Computed values

| formula | space group | case | theory | remark | result |
|---|---|---|---|---|---|
| V4CN | C2/m | - | DFT (r2SCAN) | - | room-temperature resistivity 19.9 uOhm cm |
| GaB2NP2 | P3m1 | - | DFT (r2SCAN) | - | effective mass of electrons 0.24 m_e |
| ThTlInF6 | P-6 | +3% biaxial strain in the (0001) plane | hybrid DFT (HSE06) | - | V/N 18.8 Å³ per atom |
| Ca2Pd | I4/mmm | - | SevenNet-0 (machine-learned potential) | - | V/N 28.7 Å³ per atom |
| SnGe3Se4 | P3m1 | - | DFT (LDA) | doubtful: it includes the strain energy of another functional's geometry | enthalpy of formation -0.14 eV atom⁻¹ |
| YSeCl | F-43m | cell parameters taken from LaSeCl | hybrid DFT (HSE06) | - | E_onset (α = 10 μm⁻¹) 4.079 eV; reflectivity R(λ = 589 nm) 15.70 %; refractive index n (λ = 589 nm) 2.313; extinction coefficient at 589 nm 0.000; refractive index n (λ = 193 nm) 1.526; extinction coefficient at 193 nm 1.602 |
| TiRuPt | P6_3/mmc | - | optB88-vdW | doubtful: it includes the strain energy of another functional's geometry | enthalpy of formation -0.66 eV atom⁻¹ |
| K2CuBi | Cmcm | - | hybrid DFT (HSE06) | - | polycrystalline transverse sound velocity 1.386 km s⁻¹; elastic-constant Debye temperature TD 141.1 K |